DFT results

Calculations on sodium incorporated on the calcium sublattice (NaCa) in monoclinic CaP₂O₆ (#9) (4a site at (0, 0.05, 0)) with r2SCAN with HSE06 band edges (remark: further charges may be stable) yield a unpaired electrons (charge 0) of 1 and a unpaired electrons (charge -1) of 0.00.
Calculations on Cl on O's site in K2UO4 (I4/mmm) (site 4e at 0 0 0.15) with r2SCAN with HSE06 band edges yield a unpaired electrons (charge +1) of 0.00 and a unpaired electrons (charge 0) of 1.
Calculations on magnesium incorporated on the sodium sublattice (MgNa) in orthorhombic Na₄AgF₅ (#71) (crystallographic site 4i, (x, y, z) = (0, 0, 0.2)) with r2SCAN with HSE06 band edges (remark: further charges may be stable) yield a unpaired electrons (charge +1) of 0.00 and a unpaired electrons (charge 0) of 1.
With r2SCAN+rVV10 with HSE06 band edges, we obtain for an arsenic vacancy (VAs) in monoclinic SiAs (crystallographic site 4i, (x, y, z) = (0.35, 0, 0.95)) (remark: further charges may be stable) a unpaired electrons (charge +1) of 0.00, a unpaired electrons (charge 0) of 1, a unpaired electrons (charge -1) of 0.00 and a unpaired electrons (charge -2) of 1.
Calculations on a calcium vacancy (VCa) in rhombohedral Ca₃N₂ (#167) with r2SCAN with HSE06 band edges yield a unpaired electrons (charge +3) of 1, a unpaired electrons (charge +2) of 0.00, a unpaired electrons (charge +1) of 1, a unpaired electrons (charge 0) of 0.00 and a unpaired electrons (charge -2) of 0.00.
With r2SCAN with HSE06 band edges, we obtain for Ta on W's site in WN2 (Fd-3m) a unpaired electrons (charge 0) of 1 and a unpaired electrons (charge -1) of 0.00.
Calculations on an oxygen vacancy (VO) in ZrCuSiAs-type LaZnAsO (#129) with r2SCAN with HSE06 band edges (remark: further charges may be stable) yield a unpaired electrons (charge +2) of 0.00 and a unpaired electrons (charge +1) of 1.
With r2SCAN with HSE06 band edges, we obtain for antisite calcium on the lanthanum sublattice (CaLa) in rhombohedral Ca₂LaNbO₆ (#146) a unpaired electrons (charge +1) of 0.00, a unpaired electrons (charge 0) of 1 and a unpaired electrons (charge -1) of 0.00.